Calculated properties

tetragonal Mg$_4$Te$_3$Se (No. 115) / r2SCAN+rVV10 / bulk modulus B$_0$: 41 GPa